Simulation summary

DFT (PBE) run on Ta3Ti (space group Fm-3m) finished: cell volume per atom = 18.0 Å^3/atom
DFT (PBEsol) run on HfTiC2 (space group P4/mmm, tetragonal), oxygen replacing carbon (next to 2 Hf and 4 Ti), site fraction 1/16 finished: a-axis lattice constant = 3.169 Å, unit-cell parameter c = 4.442 Å, mean dopant–neighbour distance over the 6 closest atoms = 2.291 Å, relative variation of the volume per atom = -0.040 %